First-principles data

tetragonal Ti2MoRu (P4/mmm) by r²SCAN -> per-atom electron population of the occupied Ti(3d) states 2.8, band center ε_3d − EF of occupied Ti states -1.85 eV, per-atom electron population of the occupied Mo(4d) states 5.5, band center ε_4d − EF of occupied Mo states -1.80 eV, per-atom electron population of the occupied Ru(4d) states 7.4, band center ε_4d − EF of occupied Ru states -2.59 eV
monoclinic KPbB5O9 (P21/c) by r²SCAN -> mean atoms-in-molecules (AIM) basin volume for K 18.6 Å^3, mean atoms-in-molecules (AIM) basin volume for Pb 23.9 Å^3, mean atoms-in-molecules (AIM) basin volume for B 1.4 Å^3, mean atoms-in-molecules (AIM) basin volume for O 15.2 Å^3
monoclinic Ga4Sn (C2/m) by r²SCAN (remark: metallic, and in good metals electrons carry most of the heat) -> B/G 3.96, longitudinal sound velocity 3.37 km s⁻¹, shear-wave speed cs 1.46 km s⁻¹, average elastic wave velocity vm 1.65 km s⁻¹, characteristic Debye temperature Θ 178 K, amorphous limit of the lattice thermal conductivity 0.46 W/(m K)
orthorhombic ScHfCo10 (Pmmm) by r²SCAN -> formation energy per atom -0.09 eV/atom